crystal	symmetry	system	method	result
Mo2AsP	P-6m2	neutral Mo-on-As antisite, 36-atom cell, from the pure elements	PET-MAD-S 1.6 (machine-learned potential)	formation energy 3.3 eV
Al4Pd3Mn	P4/mmm	Co_Mn defect, 1 in 4	r2SCAN	density of states within about 0.4 eV of the Fermi level 0.379 states/eV per atom; spin polarisation near the Fermi level -12.56 %; net spin moment of the cell 9.839 μB; largest spin moment on one atom 3.263 μB